Computed values

| Crystal | Symmetry | System | Functional | Result |
|---|---|---|---|---|
| hexagonal PdPtGe | P63mc | - | DFT-HSE06 | calculated bandgap 0.00 eV |
| BaSnF4 | Amm2 | on the lattice of BaGeF4 | DFT-PBEsol | lowest optical phonon frequency at Γ (imaginary shown as negative) 88.28 cm⁻¹; average high-frequency dielectric constant 2.910; directionally averaged long-wavelength refractive index 1.706 |